Simulation summary

single gas-phase pair of neutral B and Hg atoms, lowest electronic state found, classical scattering by the repulsive part of the potential, by centre-of-mass energy
functional: scalar-relativistic LDA
remark: not checked against measurements
momentum transfer cross-section σmt at a collision energy of 100 eV: 2.71 Å²
momentum transfer cross-section σmt at a collision energy of 300 eV: 1.59 Å²
momentum transfer cross-section σmt at a collision energy of 1000 eV: 0.770 Å²
momentum transfer cross-section σmt at a collision energy of 3000 eV: 0.349 Å²

Al (Fm-3m), osmium replacing aluminum at the intrinsic stacking fault on the (111) plane, relative to its site in the bulk
functional: RPBE on rescaled r²SCAN geometries (VASP)
remark: not checked against measurements; the reference site may not be converged
site energy at 1.2 Å from the fault center (hexagonal stacking): 0.109 eV
site energy ΔE in a cubic (ABC) stacking environment, 3.5 Å from the central plane of the planar defect: 0.154 eV
site energy ΔE in a cubic (ABC) stacking environment, 5.8 Å from the central plane of the planar defect: -0.097 eV

amorphous SiO2 after drying, with 1.4 free OH/nm² and exposed, strained Si centers, F atom (in ClF; bonded to Cl) of reacted ClF3 (split into ClFO (with O from the slab, with no bond to the surface) and 2 × F (on Si)), coverage 0.69 per nm²
functional: r²SCAN on r²SCAN+rVV10 geometries
remark: one small patch, and a learned potential made the glass; the surface is metastable, as it has a lower form; other products may be lower; less sure, as electrons probably drifted into a level that the hole pulls down
q_Bader(F) with the core hole (hole charge included): 0.12 e
number of electrons gained by the adsorbate on core-hole formation from Bader analysis, which overestimates the charge transfer: 0.36

dissociation of Mo(OH)Cl4* into MoOCl4* and H* on Si-terminated hexagonal MoSi2(10-11)
functional: RPBE//rev-vdW-DF2
remark: this method puts whole depositions too far uphill; the surface itself rearranges
reaction energy relative to isolated adsorbed species, without coadsorbate interactions: -0.44 eV

the reaction SiCl4* → SiCl3* + Cl* on Ni/Si-terminated NiSi(010) (axes b < a < c)
functional: rev-vdW-DF2
remark: this method missed its lab check
activation energy (Ea) relative to the adsorbed reactant state: 0.47 eV
saddle-point energy with respect to the gaseous reactant: 0.08 eV

Pd/o-HfO2/Pd stack in short circuit ((001)-oriented Pca2_1 film, (111)-oriented metal), 8 cation planes thick, fcc Pd strained to fit the film, abrupt single-domain model, polarization counted from cubic fluorite
functional: LDA on r²SCAN+rVV10 geometries
remark: not checked against measurements; the electrode is strained by up to 5.3%; an electrode reconstructed
out-of-plane electric field Ez inside the film (negative if antiparallel to P): 2.1 MV/cm

reaction Ti(CH3CH(CH2)CH3)CpCl2* + H* → TiCpCl2* + CH3CH(CH3)CH3* on Al-terminated Al3Ti(110)
functional: harmonic transition-state theory on r²SCAN+rVV10//rev-vdW-DF2
remark: the same calculation in rev-vdW-DF2 missed its lab check on barriers
log10 of the forward rate constant in site⁻¹ s⁻¹ at 200 °C and unit coverages: 4.2
log10 of the forward rate constant in site⁻¹ s⁻¹ at 300 °C and unit coverages: 5.8
log10 of the forward rate constant in site⁻¹ s⁻¹ at 400 °C and unit coverages: 6.9

amorphous InGaO_x (In/Ga = 2/1), In atom (bonded to 6 O at 2.08 to 2.31 Å), defect-free, quenched sample 1
functional: HSE06 on r²SCAN geometries
remark: such values missed their lab check, which had only other elements; a learned potential made the glass
¹¹⁵In quadrupolar coupling constant C_Q: -136 MHz

zinc-blende SiGe, Cd-on-Si substitution, an ordered alloy, net spin 1 μB at charge -1 and 0 μB at charge -2
functional: DD-r²SCAN
ΔQ (-1/-2): 1.67 amu^½ Å
largest shift in atomic position between the relaxed -1 and -2 charge states: 0.08 angstrom

second intermediate in the aqueous cleavage of the Si-F bond of Si(OSiH3)2(OH)-F (a cluster model of fluorinated SiO2) by water, 3 further explicit waters, in pure water, associative path; at this point: adduct
functional: ωB97M-V/SMD//B3LYP-D4
Wiberg bond index of the Si–F bond to the leaving group: 0.48
partial charge on the central Si from IAO population analysis: 1.91 e
leaving F atom charge (IAO): -0.65 e

the gas-phase dissociative ionization e⁻ + Hf(vinyl)(OMe)3 → Hf(vinyl)(OMe)2⁺ + OCH3 + 2 e⁻
functional: r²SCAN-D4//ωB97X-D3(BJ)
remark: not checked against measurements
thermodynamic energy threshold E_thr at 0 K: 10.78 eV

m-ZrO2, N–vacancy defect pair (N_O–V_O), charge -1, on the O site with 4 Zr at 2.15 to 2.27 Å, atom: Zr with 5 O at 2.08 to 2.25 Å and 1 N at 2.14 Å, 2.1 Å from the defect
functional: HSE06 ΔSCF on r²SCAN geometries
remark: such values missed their lab check, which had only other elements
Zr 3d binding energy shift with respect to the pristine bulk: -1.48 eV

tin cluster (n = 5) on a bare MgO(100) substrate, lowest form found, unreacted with the surface
functional: rev-vdW-DF2
remark: the same calculation in r2SCAN+rVV10 missed its lab check; the program warned about an electronic state
energy released per atom on forming the adsorbed cluster from free gas-phase atoms (positive if exothermic): 2.70 eV

a free-standing (001) film of 6 cation layers cut from polar orthorhombic (Pca21) HfO2, polar axis c, with 2 × (O replaced by NH) on each face per 26 Å² cell, faces named by its polarization as cut
functional: LDA on r²SCAN+rVV10 geometries
remark: not checked against measurements
relative energy of the parent bulk polymorph, referenced to bulk monoclinic P21/c: 48.6 meV per cation

intermetallic Pt2Al (Pnma)
functional: optB88-vdW//rev-vdW-DF2
remark: not checked against measurements
harmonic formation free energy at 200 °C: -0.862 eV/atom
harmonic formation free energy at 300 °C: -0.860 eV/atom
harmonic formation free energy at 400 °C: -0.859 eV/atom

single gas-phase pair of neutral Fe and La atoms, lowest electronic state found, relative to the separate atoms
functional: scalar-relativistic ωB97M-V
remark: not checked against measurements
two-body interaction energy at 0.3 Å separation: 8943.8 eV
two-body interaction energy at 0.35 Å separation: 6003.4 eV
two-body interaction energy at 0.4 Å separation: 4202.0 eV
two-body interaction energy at 0.45 Å separation: 2972.5 eV
two-body interaction energy at 0.5 Å separation: 2114.8 eV
two-body interaction energy at 0.6 Å separation: 1141.2 eV

intermetallic RuAl (Pm-3m), ledge along [010] on the (100) surface terminated by the Al layer, unreconstructed, one layer high, from the vicinal (201) surface with terraces 6.0 Å wide, lowest-energy edge termination in PBEsol at midway chemical potentials, whose least coordinated atom is Al with 6 neighbours, with 0.5 more Al atoms per period than the crystal and its terraces would have
functional: RPBE on rescaled PBEsol geometries
remark: the same calculation in r2SCAN+rVV10 missed its lab check
step-edge formation energy per repeat (Δμ at the centre of the window between the elemental limits): 892 meV
step formation energy β per unit length (chemical potentials halfway between the elemental limits): 295.4 meV/Å
E_step per period (Ru-rich, μ_Ru = μ of pure Ru): 1207 meV
E_step per period (Al-rich, μ_Al = μ of pure Al): 577 meV

the gas-phase dissociative ionization e⁻ + HfCp(OH)2 → Hf(OH)2⁺ + Cp + 2 e⁻
functional: r²SCAN-D4//ωB97X-D3(BJ)
remark: not checked against measurements
thermodynamic energy threshold E_thr at 0 K: 10.68 eV

reaction AlH2(Me-amd)* → AlH2* + Me-amd* on Al-terminated θ-CuAl2(001), Me-amd: N,N'-dimethylacetamidinate
functional: rev-vdW-DF2
remark: this method puts whole depositions too far uphill
reaction energy relative to isolated adsorbed species, without coadsorbate interactions: 0.13 eV

cubic BP, Ge-on-P substitution, charge -1, no free-carrier scattering, 1e20 defects/cm³
functional: r²SCAN + T-matrix and Boltzmann transport
remark: this method missed its lab check on dopants that give free carriers
κL at 200 K: 326 W/m-K
κL at 400 K: 147 W/m-K
κL at 600 K: 103 W/m-K

titanium nitride (Ti2N) (P42/mnm), vacancy-mediated Si diffusion, on Ti's site, paired with a vacancy of Ti
functional: DFT (r2SCAN)
magnetic moment of Si in the lowest-energy state: 0.0 μ_B
relaxation volume Ω_rel of the lowest-energy state: -4.0 Å3
shortest Si-N distance in the lowest-energy state: 1.84 angstrom

reaction ReOCl(g) → ReO(g) + Cl(g)
functional: ωB97M-V//ωB97X-D3(BJ)
remark: not checked against measurements; a ground state's spin is unsure; lacks the spin-orbit correction
bond dissociation energy (BDE) at 0 K: 4.62 eV

a-InGaZnO4 (cooling rate 3 K/ps), O atom (bonded to 2 Ga and 2 Zn at 1.85 to 2.13 Å), defect-free, quenched sample 5
functional: HSE06 on r²SCAN geometries
remark: such values missed their lab check; a learned potential made the glass
¹⁷O C_Q: -3.61 MHz

wurtzite AlN, (0001) film at +2% biaxial strain
functional: r²SCAN+rVV10
effective coordination number of aluminum: 4.0
mean bond length at Al sites: 1.908 angstrom
effective coordination number of nitrogen: 4.0
mean bond length at N sites: 1.908 angstrom